amorphous La₂O₃ network, reaction La-O + CH3OH → La-OCH3 + H-O of one molecule with one La-O bond, at one 2.41 Å bond picked as typical, with the attacked La bonded to 6 O, and the leaving O to 4 La at angles of 95°, 98° and 110° to the bond; r2SCAN+rVV10 (remark: this method missed its lab check on reaction energies; a learned potential made the glass; other bonds change too; the search is unsure in glasses with a metal; the molecule falls apart with no barrier; the attacked bond doesn't fully break; the search may have missed a lower form); free energy of reaction (each gas at 1 bar, 25 °C) 1.25 eV; free energy of reaction (each gas at 1 bar, 400 °C) 2.02 eV; free energy of reaction (each gas at 1 bar, 900 °C) 3.03 eV
amorphous ZnSnO3, reaction Zn-O + NH3 → Zn-NH2 + H-O of one molecule with one Zn-O bond, at one 2.01 Å bond picked for a low transition state, with the attacked Zn bonded to 4 O, and the leaving O to 2 Sn and 1 Zn at angles of 98° and 132° to the bond; r2SCAN+rVV10 (remark: this method missed its lab check on reaction energies; a learned potential made the glass; other bonds change too; the search is unsure in glasses with a metal; the energy may include a settling of the glass); free energy of reaction (each gas at 1 bar, 25 °C) 1.12 eV; free energy of reaction (each gas at 1 bar, 400 °C) 1.78 eV; free energy of reaction (each gas at 1 bar, 900 °C) 2.60 eV
amorphous SrTiO₃ network, reaction Sr-O + HF → Sr-F + H-O of one molecule with one Sr-O bond, at one 2.54 Å bond picked for a low product, with the attacked Sr bonded to 7 O, and the leaving O to 1 Ti and 3 Sr at angles of 100°, 104° and 146° to the bond; r2SCAN+rVV10 (remark: this method missed its lab check on reaction energies; a learned potential made the glass; other bonds change too; the search is unsure in glasses with a metal; the molecule falls apart with no barrier; the attacked bond doesn't fully break); free energy of reaction (each gas at 1 bar, 25 °C) -1.66 eV; free energy of reaction (each gas at 1 bar, 400 °C) -1.09 eV; free energy of reaction (each gas at 1 bar, 900 °C) -0.36 eV